Computed values

MgGeO3 (space group R32), +1.6% biaxial strain in the (11-20) plane, other dimensions held by mBJ → average electron effective mass 0.40 m0
ordered CdSe0.2Te0.8 (space group I-4), +4.5% uniaxial strain along [110], other dimensions held by PBEsol → average electron effective mass 0.05 m0
h-BN (space group P63/mmc), -1.5% uniaxial strain along [1-100] by LDA → average electron effective mass 0.53 m0
Pb2TiSnO6 (space group P4mm) by PBEsol (remark: doubtful) → average electron effective mass 0.77 m0
ScCsRb2F6 (space group I4/m), -2.4% biaxial strain in the (110) plane by PBEsol → average electron effective mass 0.50 m0
Pb2P2S7 (space group C2), +0.5% uniaxial strain along [001] by PBEsol (remark: doubtful) → average electron effective mass 1.15 m0
ordered Sn0.25Si0.75O2 (space group C2/m), -3% biaxial strain in the (010) plane, other dimensions held by PBE → average electron effective mass 0.40 m0
SnSb2Te4, two-dimensional crystal, +3% biaxial strain in its plane by LDA → average electron effective mass 0.09 m0
Zr2SrBaO6 (space group Imm2) by PBE → average electron effective mass 0.67 m0
Tl3SbTe3 (space group R3m), +4.5% shear strain between [1-100] and [0001] by PBE → average electron effective mass 0.20 m0
Li4Cl3Br (space group C2/m) by r2SCAN → average electron effective mass 0.47 m0
ordered In0.25Ga0.75S (space group P3m1) by PBE+D4 → average electron effective mass 0.18 m0
HfTi3O8 (space group Pm) by PBE → average electron effective mass 1.69 m0
GaYN2 (space group R-3m) by WC → average electron effective mass 0.40 m0
fluorite-type SrCl2, +2% biaxial strain in the (001) plane by PBE → average electron effective mass 0.39 m0
Na2AgBi3S6 (space group C2/m), +1% biaxial strain in the (001) plane by PBE → average electron effective mass 0.24 m0
ZrPtS4 (space group P2/m) by PBE+D3(BJ) → average electron effective mass 0.42 m0
MgZrCSe (space group P3m1) by PBE → average electron effective mass 0.98 m0
ZnCd2Te3 (space group Imm2), -3% biaxial strain in the (010) plane, other dimensions held by PW91 → average electron effective mass 0.08 m0
ordered Sn0.5Ge0.5Se, two-dimensional crystal, +3.6% biaxial strain in its plane by LDA → average electron effective mass 0.17 m0
GaAl2InO6 (space group R3), +3% biaxial strain in the (0001) plane, other dimensions held by PBE → average electron effective mass 0.26 m0
Hf3SnO8 (space group Amm2) by r2SCAN → average electron effective mass 0.55 m0
Ba2YNbO6 (space group Fm-3m), +2% biaxial strain in the (111) plane by PBEsol (remark: doubtful: the result may have an error that comes from the set-up or the analysis) → average electron effective mass 0.64 m0
CsCl-type TlBr by PBEsol → average electron effective mass 0.17 m0; vs experiment: electron mass = 0.525 m_e (CsCl structure, polaron mass, R point)
ordered In0.5Al0.5N (space group P3m1), +1% biaxial strain in the (0001) plane by PBEsol → average electron effective mass 0.14 m0
CdHgZn6S8 (space group P3m1) by PBEsol → average electron effective mass 0.16 m0
Ge3Si3N8 (space group R3), -0.5% biaxial strain in the (0001) plane by PBE → average electron effective mass 0.34 m0
PbSnCs2Cl6 (space group P4/mmm), +2% biaxial strain in the (001) plane, other dimensions held by PBE → average electron effective mass 0.25 m0
ordered Ge0.5Si0.5O2 (space group I41/amd) by WC → average electron effective mass 0.27 m0
Ga2InAl5Sb2As6 (space group Pm), -1% uniaxial strain along [010] by PBE → average electron effective mass 0.07 m0
Na12Au2CuAgO8 (space group Amm2), -3% biaxial strain in the (001) plane, other dimensions held by PBE → average electron effective mass 1.11 m0
NbTaAg2O6 (space group R-3) by LDA → average electron effective mass 0.44 m0